Computed values

At the PBE+D3(BJ) level, the (0001) surface of alpha-quartz SiO2 in P3221 (12.7 Å film) (remark: doubtful: it includes the strain energy of another functional's geometry) shows a surface energy per unit area of 2.33 J m⁻². Experiment gives SiO2 (quartz, P3121) a mean surface energy of 0.78 J/m² (powder). At the r²SCAN+D3(BJ) level, N_C (site 3 of 10) in TiSiC2 in Cm, monoclinic (1/20 substitution) shows a calculated maximum gap around the Fermi energy of 1.235 eV and a calculated energy of the lowest unoccupied state relative to the highest occupied state of 0.000 eV. According to DFT-LDA, Ga3Al2BAsSb5 in Cm, monoclinic has an atomic volume of 25.1 Å^3/atom. At the r²SCAN level, P_Te in moncheite (PtTe2) (1/18 substitution) shows a length of lattice vector a of 4.022 angstrom, a cell length c of 5.520 angstrom, an average distance from the dopant site to its 3 nearest neighbors of 2.456 angstrom and a ΔV/V (per-atom volumes) of -1.059 %.